DFT results

- cubic AgCuCoSn (F$\bar{4}$3m, #216), on the lattice of AgCuAuSn: LDA density of states within about 0.2 eV of the Fermi level 0.812 states/eV per atom, mean Fermi velocity 3.911 10⁵ m/s, spin polarisation near the Fermi level -36.79 %, largest spin moment on one atom 0.759 μB